Computed values

monoclinic BiAsO3 (space group Pc, No. 7) was studied in DD-RSH-CAM with spin-orbit coupling, where its calculated excess of the least direct gap over the band gap by DD-RSH-CAM equals 0.12 eV.

cubic ZnBe3Se4 (space group P-43m, No. 215) was studied in DD-RSH-CAM with spin-orbit coupling, where its calculated excess of the least direct gap over the band gap by DD-RSH-CAM equals 0.00 eV.

orthorhombic Ra2SiO4 (space group Pnma, No. 62) was studied in DD-RSH-CAM with spin-orbit coupling, where its calculated excess of the least direct gap over the band gap by DD-RSH-CAM equals 0.15 eV.

Within DD-RSH-CAM with spin-orbit coupling, rhombohedral BaSO3 (space group R3m, No. 160) is found to have a calculated excess of the least direct gap over the band gap by DD-RSH-CAM of 0.20 eV.

monoclinic TaOBr3 (space group P21/m, No. 11) was studied in DD-RSH-CAM with spin-orbit coupling, where its calculated excess of the least direct gap over the band gap by DD-RSH-CAM equals 0.00 eV.

Within DD-RSH-CAM with spin-orbit coupling, rhombohedral SrThAsP (space group R3m, No. 160) is found to have a calculated excess of the least direct gap over the band gap by DD-RSH-CAM of 0.37 eV.

Within DD-RSH-CAM with spin-orbit coupling, triclinic RbLaIn4I8 (space group P1, No. 1) is found to have a calculated excess of the least direct gap over the band gap by DD-RSH-CAM of 0.08 eV.

3C-SiC (space group F-43m) was studied in DD-RSH-CAM, where its calculated excess of the least direct gap over the band gap by DD-RSH-CAM equals 3.51 eV.

CsBa2SiO4F (space group I4/mcm) was studied in DD-RSH-CAM with spin-orbit coupling, where its calculated excess of the least direct gap over the band gap by DD-RSH-CAM equals 0.02 eV.

monoclinic C2H4B7N7 (space group Pm, No. 6) was studied in DD-RSH-CAM, where its calculated excess of the least direct gap over the band gap by DD-RSH-CAM equals 0.26 eV.

Within DD-RSH-CAM with spin-orbit coupling, orthorhombic TaO2Br (space group Cmcm, No. 63) is found to have a calculated excess of the least direct gap over the band gap by DD-RSH-CAM of 0.02 eV.

monoclinic KVCl6 (space group C2/c, No. 15) was studied in DD-RSH-CAM, where its calculated excess of the least direct gap over the band gap by DD-RSH-CAM equals 0.00 eV.